Calculated properties

| formula | case | theory | remark | result |
|---|---|---|---|---|
| Mo(N(CH3)2)4 adsorbed on Si-terminated Mo5Si3(110) | - | rev-vdW-DF2 | some starts fell apart, so it may be short-lived | shortest bond from adsorbate Mo to surface Si 2.33 Å; shortest bond from adsorbate N to surface Si 1.90 Å; longest Mo-N bond length within the adsorbate 2.35 Å; longest C-N bond length within the adsorbate 1.48 Å |
| amorphous-state HfF4 | ligand transfer F* + Al(C2H5)3 → C2H5* + AlF(C2H5)2, which hands C2H5 to a top Hf atom (originally bonded to 6 F), simulation cell with a 1.39 nm² cross-section parallel to the surface | r2SCAN+rVV10 | this method missed its lab check on barriers; a higher saddle may lie on the way; a lower path may exist; one site of one small amorphous model | activation barrier (from the adsorbed state) 0.39 eV; transition-state energy (relative to the separated reactants) -1.13 eV; reverse barrier (from the adsorbed products) 0.76 eV |
| hafnium at the coincidence-lattice interface of ruthenium (0001) with the titanium-terminated (111) face of TiN | 1.01 nm² of interface per solute atom, surface cell ratio 16:13, relative rotation 13.9°, residual TiN strain 0.3% / 0.3% | GGA-PBEsol | not checked against measurements; an idealized interface, with no sites tried inside the TiN | segregation energy from a substitutional site in bulk Ru (negative if bound) (most stable site) -0.29 eV |
| initially bare Ag(100), after adsorbing 24.1 O per nm² | reaction 1/2 O2(g) → O(surface), 1.33 nm² cell | RPBE//r2SCAN+rVV10 | r2SCAN+rVV10 missed its lab check; a rebuilt layer, which a real surface needn't reach; the slab may be too thin | mean reaction energy (from zero up to this coverage) -0.03 eV; mean reaction energy (from 18.1 per nm² up to this coverage) -0.06 eV |